Computed values

Formula & Space group & Case & Theory & Remark & Formation energy [eV] \\
\hline
Mg$_4$GaSn$_3$ & P4/mmm, #123 & neutral V$_{Sn}$ defect (site 2 of 2), 32-atom cell, chemical potentials of the pure elements & PBEsol & doubtful & 0.6 \\
TaMoSSe$_3$ & P3m1, #156 & neutral V$_{Ta}$ defect (next to 3 S and 3 Se), 48-atom cell, chemical potentials of the pure elements & rVV10 & - & 3.6 \\